Calculated properties

hybrid DFT (HSE06) predicts that a NiRh4(001) slab (Immm) (6.6-Å-thick slab) (remark: doubtful) has an electron work function of 4.79 eV.